Calculated properties

## LiRaIr (space group P6₃/mmc, hexagonal)
hybrid DFT (HSE06) results
calculated Eg: 0.00 eV

## BaCl₂F₈ (space group I422, tetragonal)
G0W0 with spin-orbit coupling results
calculated Eg: 7.88 eV

## TlTaO₃ (space group R3m, rhombohedral)
r2SCAN+rVV10 results
E_form: -2.51 eV/atom

## TiFeSi (space group Pnma, orthorhombic)
DFT (r2SCAN) results
G: 98 GPa
elastic modulus (E): 245 GPa